First-principles data

orthorhombic InAl3As2Sb2 (Cmm2) was studied in SevenNet-l3i5 (machine-learned potential), where its ΔEf equals -0.27 eV atom⁻¹.

A (11-20) film of CaLa2P (about 8 Å thick (on the ordered crystal's own axes)) was studied in HSE12s+SOC, where its calculated bandgap energy equals 0.00 eV.

Within vdW-DF-cx, the (11-20) surface of NiCuF6 (R-3) (12.2 Å film) (remark: doubtful) is found to have a DOS near EF (about ±0.2 eV) of 0.453 states/eV per atom, a spin polarization around the Fermi energy of -14.08 % and a largest on-site spin moment of 1.779 μ_B.

Within DFT (PBEsol), a tungsten substitutional on niobium (W_Nb) in tetragonal Sc2NbSi2 (P4/mbm) (1 in 6) is found to have a substitutional energy of 0.46 eV.

a (010)-oriented orthorhombic CsK2Br3 surface (Immm) (13.7 Å film) was studied in HISS, where its conduction band minimum below the vacuum level equals 1.14 eV.

Within PET-MAD-S 1.6 (machine-learned potential), Rb2CdF2Cl2 (I4/mmm) is found to have a Hill-averaged shear modulus GH of 15.69 GPa, a Hill-averaged Young's modulus of 39.96 GPa, an elastic stiffness coefficient c11 of 62.20 GPa, an elastic stiffness coefficient c12 of 27.80 GPa, an elastic stiffness coefficient c13 of 11.84 GPa and an elastic stiffness coefficient c33 of 45.32 GPa.

A neutral La vacancy (site 2 of 3) in La3YO6 (P-6m2) (30-atom cell, from the pure elements) was studied in HSE06 hybrid DFT (remark: doubtful: it includes the strain energy of another functional's geometry), where its formation energy E_f equals 11.56 eV.

Within r2SCAN+D3(BJ), a niobium substitutional on titanium (Nb_Ti) (next to 8 Ru) in tetragonal Ti4MoRu3 (P4/mmm) (1 in 16) is found to have a substitutional energy of 0.82 eV.

a (10-10)-oriented rhombohedral RuCoNi2 surface (R-3m) (5.1 Å film) was studied in DFT (PBEsol), where its surface formation energy equals 2.76 J/m^2.

Within DFT (PBEsol), the (110) surface of Pb2CdSnTe4 (P4mm) (9.5 Å film) (remark: doubtful: the gap is so narrow that the bands may be crossed or inverted) is found to have a calculated Eg (direct) of 0.345 eV.

A neutral silver monovacancy (V_Ag) in hexagonal Mg3Pd2Ag3 (P-62m) (24-atom cell) was studied in DFT (PBEsol), where its DOS near EF (about ±0.4 eV) equals 0.319 states/eV per atom.

Within r2SCAN+D3(BJ)-ATM, 4H(b)-tantalum diselenide is found to have a DOS near EF (about ±0.4 eV) of 0.530 states/eV per atom.

Within DFT (PBEsol), trigonal In3GaAl4N8 (P3m1) is found to have a calculated largest energy gap near the Fermi level of 0.325 eV and a calculated E_LUMO − E_HOMO of 0.325 eV.

Within PBEsol+D3(BJ), a (10-10)-oriented rhombohedral ordered Cd0.5Hg0.5S surface (R-3m) (5.9 Å film) is found to have a conduction band minimum below the vacuum level of 4.18 eV.

Within r2SCAN meta-GGA, a (100)-oriented monoclinic NiTi surface (P21/m) (8.4 Å film) is found to have a work function Φ of 3.10 eV.

Neutral antisite copper on the gallium sublattice (Cu_Ga) (next to 6 Cu) in trigonal Hf2NiCu3Ga2 (P3m1) (32-atom cell) was studied in rev-vdW-DF2, where its DOS near EF (about ±0.4 eV) equals 0.490 states/eV per atom.